gas-phase reaction GaCl(OiPr)2 → Ga(OiPr)2 + Cl; PBE0-D3(BJ); reactant Ga-Cl distance to the leaving group 2.120 angstrom; total Wiberg-Mayer bond order to the dissociating ligand 0.98; relaxed force constant (1/compliance constant) of the scissile bond 248 N/m; Bader charge of the leaving ligand in the reactant -0.58 e; vertical electronic dissociation energy (unrelaxed fragments) 431 kJ mol⁻¹